{"formula": "MgZnSSe", "sg": "R3m", "case": "biaxial ε∥ = -1.5%, (101̄0) plane", "xc": "DFT (LDA)", "strain energy [meV atom⁻¹]": 3.276, "direction-averaged in-plane stress σip (positive for tension) [GPa]": -1.593}